First-principles data

Formula & System & Theory & Remark & Surface stress along the cell's 13.39 Å edge (positive if tensile) [N/m] & Surface stress perpendicular to the cell's 13.39 Å edge (positive if tensile) [N/m] & Magnitude of the shear surface stress along the cell's 13.39 Å edge [N/m] \\
\hline
freestanding HfO$_{2}$ membrane with ($\bar{1}$11) faces and 5 cation layers, derived from the monoclinic P21/c polymorph & 2×1 cell, bare & r²SCAN+rVV10 & not checked against measurements & 3.96 & 2.45 & 0.09 \\